Computed values

r²SCAN gives tetragonal Ce4NpS10 (I4/m, no. 87) a mean Bader charge on cerium atoms of 1.99 e, a mean Bader charge on neptunium atoms of 2.08 e and a mean Bader charge on sulfur atoms of -1.00 e.

r²SCAN predicts that hexagonal CaAl2P2 (P63/mmc, no. 194) has a mean Bader charge on calcium atoms of 1.43 e and a mean Bader charge on phosphorus atoms of -2.21 e.